[DFT (r2SCAN)] alpha-quartz SiO2 (P3221), Pb on Si's site, net spin 0 μB at charge 0 and 1 μB at charge -1 (remark: such values missed their lab check): emission linewidth at 0 K for electron capture by the 0 charge state = 0.52 eV, emission FWHM at 0 K for hole capture in charge state -1 = 0.57 eV
[HSE06 ΔSCF on r2SCAN geometries] monoclinic InGaZnO4 (P2/m, monoclinic), Zn-on-Ga antisite complexed with W replacing In, Ga and Zn ordered in rows, charge +2, on the In site with 6 O at 2.15 to 2.21 Å, atom: W with 6 O at 1.84 to 2.07 Å, part of the defect (remark: such values missed their lab check, which had only other elements): W 4f core-level binding energy shift relative to substitutional W on the Ga site in charge state +3 = -0.70 eV